Computed values

Calculations on Sr3Ca3SnS8 (R-3m) with r2SCAN+D3(BJ)-ATM yield an electron band mass of 0.37 m₀.

Calculations on Ba3In2As3P (C2) with r2SCAN+D4 yield an electron band mass of 0.23 m₀.

Calculations on Ba2SrAl2As4 (C2/m) with HLE17 yield an electron band mass of 0.37 m₀.

Calculations on LaPdSb (F-43m) with hybrid DFT (HSE06) yield an electron band mass of 0.44 m₀.

With r2SCAN+rVV10, we obtain for LaMnAsO6 (P312) an electron band mass of 1.21 m₀.

With LAK, we obtain for RbScO2 (P4/nmm) an electron band mass of 1.18 m₀.

With r2SCAN+rVV10, we obtain for Hf3Pt2SSe9 (P3m1) an electron band mass of 0.49 m₀.

Calculations on sodium hexachloroplumbate (P-3m1) with HISS+SOC yield an electron band mass of 0.69 m₀.

Calculations on SrMgSe2 (R-3m) with DFT-PBEsol yield an electron band mass of 0.40 m₀.

Calculations on ZrPbO4 (Cmmm) with DFT (r2SCAN) yield an electron band mass of 0.28 m₀.

Calculations on Na2In2OSe3 (C2) with DFT-PBEsol yield an electron band mass of 0.20 m₀.

With DFT-PBEsol, we obtain for Ga5Al3Sb2As6 (Amm2) an electron band mass of 0.05 m₀.